DFT results

Compound; Symmetry; Functional; Remark; Energy of mixing ΔE_mix (reference states: Pb5SSe4 and Pb5STe4, both in space group Immm) [meV per atom]
Pb5STe3Se; Imm2; HSE12; doubtful: it includes the strain energy of another functional's geometry; 14.54
Pb5STeSe3; Imm2; hybrid DFT (HSE06); doubtful: the cell and its end members may not have kept one structure; 12.64